Computed values

Crystal; Symmetry; Method; Result
CuBiH₄; R3̄m, no. 166; PET-MAD-S 1.6 (machine-learned potential); energy of formation 0.6 eV per atom
Nb₂VCN₂; I4mm, no. 107; PBEsol; net moment 0.0 μB per atom
CaHoMn₂O₆; Pmn2₁, no. 31; PBE+U; "lattice constant a 7.526 Å; lattice constant b 5.556 Å; lattice constant c 5.336 Å"
BiIn₃O₆; R3, no. 146; PBE; energy of formation -1.4 eV per atom